{"compound": "theta-Al2O3 (001) surface", "system": "5.5 Å film", "measured": "Al2O3 (amorphous): electron affinity 3 eV", "method": "DFT (LDA)", "electron affinity χ [eV]": 3.96}